{"formula": "NaLiGa₄ intermetallic", "sg": "Immm, No. 71", "xc": "r2SCAN+rVV10", "shear modulus [GPa]": 29, "Young's modulus [GPa]": 72}